{"formula": "tetragonal (P42/nmc) HfO2 with Ho on 18.8% of the cation sites and compensating vacancies on 4.69% of the O sites", "case": "stress-free, one quasi-random Hf26Ho6O61 cell", "xc": "DFT (PBEsol)", "remark": "not checked against measurements; the tetragonal cell is distorted, and is tetragonal only on average; nearer to cubic than to tetragonal", "mean high-frequency relative permittivity": 4.99}